CrZrO₄ (space group P2/c) (temp. 300 K) was studied in r²SCAN+U, where its cubic forces at classical thermal displacements percent of harmonic equals 13, its four phonon percent of heat carrying phonons scattering equals 3 and its tunnelling percent of conductivity equals 6.

Within r²SCAN+rVV10, ordered Mg₀.₂₅Zn₀.₇₅Te (space group I4̄2m) (temp. 300 K) is found to have a frequency below which heat is carried (50%) of 29 cm-1 and a frequency below which heat is carried (90%) of 66 cm-1.

Within r2SCAN, EuSbO₄ (space group P2₁/c) (temp. 300 K) is found to have a lattice thermal conductivity within one 100 nm grain (a) of 2.3 W/(m K), a lattice thermal conductivity within one 100 nm grain (b) of 4.2 W/(m K) and a lattice thermal conductivity within one 100 nm grain (c) of 4.2 W/(m K).

Sr₃Ag₂ (space group R3̄) was studied in r2SCAN, where its phonon energy below which half of the resistivity at 77 K lies equals 7.0 meV.

Holes in Sn(PF6)F (space group P1) was studied in HSE06 + SOC (remark: The holes are so heavy that they may hop rather than move in bands, which the calculation assumes), where its Seebeck coefficient at 600 K (doping 1e+18 per cm³) equals 765 μV/K, its Seebeck coefficient at 600 K (doping 1e+19 per cm³) equals 566 μV/K, its Seebeck coefficient at 600 K (doping 1e+20 per cm³) equals 368 μV/K and its Seebeck coefficient at 600 K (doping 1e+21 per cm³) equals 172 μV/K.

Al₃O₃(PO₄) (space group R3m) was studied in r2SCAN, where its rms displacement along one axis at 0 K (Al) equals 0.043 Å, its rms displacement along one axis at 0 K (P) equals 0.037 Å and its rms displacement along one axis at 0 K (O) equals 0.054 Å.

Bi₂AuF₁₂ (space group P1̄) was studied in r²SCAN+rVV10 and HSE06, where its electronic permittivity equals 2.80, its ionic permittivity equals 3.29, its refractive index equals 1.67, its birefringence equals 0.090, its reflectance below the gap equals 0.064 and its electronic polarisability equals 19.4 Å³ per formula unit.

Within r2SCAN, Hf₂Nb₂Zn (space group I4/mmm) is found to have a phonon-limited resistivity at 300 K of 36 μΩ cm.